Computed values

[DFT (r2SCAN)] Fe₃B in #63: DOS at the Fermi level = 0.38 per eV per atom
[r2SCAN+rVV10] Mg₃InSe₄ in #215: DOS at the Fermi level = 0.29 per eV per atom
[DFT (r2SCAN)] Eu₃VO₆ in #36: DOS at the Fermi level = 0.96 per eV per atom
[DFT (r2SCAN)] TiV2Co9 in P4/mmm: DOS at the Fermi level = 0.77 per eV per atom
[DFT (r2SCAN)] Cr₄GaC₂S in #187: DOS at the Fermi level = 0.24 per eV per atom
[DFT (r2SCAN)] CsCo₂S₂ in #139: DOS at the Fermi level = 0.45 per eV per atom
[DFT (r2SCAN)] Mg6In3Al in P-3m1: DOS at the Fermi level = 0.38 per eV per atom
[DFT (r2SCAN)] Sc₈Ta in #139: DOS at the Fermi level = 1.14 per eV per atom
[DFT (r2SCAN)] Mg₄RhPt₃ in #123: DOS at the Fermi level = 0.28 per eV per atom
[DFT (r2SCAN)] Mn₂Si in #139: DOS at the Fermi level = 0.30 per eV per atom
[DFT (r2SCAN)] MgZrPt₂ in #225: DOS at the Fermi level = 0.50 per eV per atom
[DFT (r2SCAN)] ThBeSn in #194: DOS at the Fermi level = 0.19 per eV per atom
[DFT (r2SCAN)] FeGe₃ in #2: DOS at the Fermi level = 0.24 per eV per atom
[DFT (r2SCAN)] LaAgZn₁₁ in #12: DOS at the Fermi level = 0.25 per eV per atom
[DFT (r2SCAN)] Y2Pd2Ge3 in Cmcm: DOS at the Fermi level = 0.44 per eV per atom
[DFT (r2SCAN)] La2Ni4AlSi3 in P-4m2: DOS at the Fermi level = 0.68 per eV per atom
[DFT (r2SCAN)] Fe₅Al₃B₂ in #127: DOS at the Fermi level = 0.43 per eV per atom
[r2SCAN+rVV10] Ba₂Pd₂Bi in #15: DOS at the Fermi level = 0.58 per eV per atom
[DFT (r2SCAN)] Mg2CoGa8 in P4/mmm: DOS at the Fermi level = 0.35 per eV per atom
[DFT (r2SCAN)] Ca₂Pt₂Ge in #43: DOS at the Fermi level = 0.35 per eV per atom
[DFT (r2SCAN)] Ag₂MnV₂Se₆ in #12: DOS at the Fermi level = 0.097 per eV per atom
[DFT (r2SCAN)] Ag₂Zn₅Ga in #107: DOS at the Fermi level = 0.22 per eV per atom
[DFT (r2SCAN)] PdPtBi2 in P-3m1: DOS at the Fermi level = 0.50 per eV per atom
[DFT (r2SCAN)] Sr₃Mg₂Zn₄ in #12: DOS at the Fermi level = 0.66 per eV per atom